PET-OMAD-S (machine-learned potential) predicts that Zr5TaC2N4 (P-6m2) has a bulk modulus of 230 GPa.
GGA-PBEsol gives RbTlTe (R3m) a bulk modulus of 14 GPa.
HSE06 gives SrCa4Mg (P4/mmm) a bulk modulus of 17 GPa.
GGA-PBEsol predicts that cubic Ca<sub>3</sub>F<sub>8</sub>Hg (Pm-3m, cubic) has a bulk modulus of 90 GPa.